According to r2SCAN, a V_Ti[0] center in tetragonal Cu₄TiTe₄ in I4̄2m, No. 121 (calculated in a cell of 36 atoms) (remark: doubtful: the moment doesn't fit the electron count, so bands are partly filled on this k-mesh) has a net spin magnetization integrated over the cell of 0.767 μ_B and a highest spin moment of any atom of 0.070 μ_B.